## orthorhombic Sc3Zn2Ga3 (space group Cmcm, #63)
r2SCAN meta-GGA results
⟨V_Bader⟩(Sc): 12.5 Å³
⟨V_Bader⟩(Zn): 18.8 Å³
⟨V_Bader⟩(Ga): 22.9 Å³

## monoclinic Fe3NiP8 (space group P2/m, #10)
r2SCAN meta-GGA results
⟨V_Bader⟩(Fe): 9.5 Å³
⟨V_Bader⟩(Ni): 10.0 Å³
⟨V_Bader⟩(P): 14.5 Å³

## monoclinic BaPu2Cl8 (space group Cm, #8)
r2SCAN+U results
⟨V_Bader⟩(Ba): 27.4 Å³
⟨V_Bader⟩(Pu): 19.7 Å³
⟨V_Bader⟩(Cl): 27.9 Å³

## monoclinic Y3Cu2Ag4 (space group C2/m, #12)
r2SCAN meta-GGA results
⟨V_Bader⟩(Y): 16.4 Å³
⟨V_Bader⟩(Cu): 19.7 Å³
⟨V_Bader⟩(Ag): 24.3 Å³

## tetragonal VO(H2PO4)2 (space group P4/ncc, #130)
r2SCAN+U results
⟨V_Bader⟩(V): 7.2 Å³
⟨V_Bader⟩(H): 1.8 Å³
⟨V_Bader⟩(P): 2.7 Å³
⟨V_Bader⟩(O): 15.3 Å³

## rhombohedral Fr2LiRh3F12 (space group R-3m, #166)
r2SCAN meta-GGA results
⟨V_Bader⟩(Fr): 39.8 Å³
⟨V_Bader⟩(Li): 3.0 Å³
⟨V_Bader⟩(Rh): 12.0 Å³
⟨V_Bader⟩(F): 13.7 Å³

## rhombohedral Mg4Pt3 (space group R-3m, #166)
r2SCAN meta-GGA results
⟨V_Bader⟩(Mg): 5.9 Å³
⟨V_Bader⟩(Pt): 32.6 Å³

## orthorhombic Ni6Pt5Cu (space group Immm, #71)
r2SCAN meta-GGA results
⟨V_Bader⟩(Ni): 10.1 Å³
⟨V_Bader⟩(Pt): 16.4 Å³
⟨V_Bader⟩(Cu): 10.6 Å³